Simulation summary

cubic GaAs, native As interstitial, charge 0, spin 1/2, about Cs symmetry, nucleus: As with 4 Ga at 2.43 to 2.48 Å, 4.63 Å from the atom with the most spin, mean of 2 alike
functional: r2SCAN on HSE06 geometries
remark: the isotropic part lacks core polarization; in a test radical the isotropic part was over 25% off the all-electron value
⁷⁵As isotropic hyperfine coupling constant a_iso: 116 MHz
axial component T of the As-75 hyperfine tensor (A∥ = a_iso + 2T): 12.3 MHz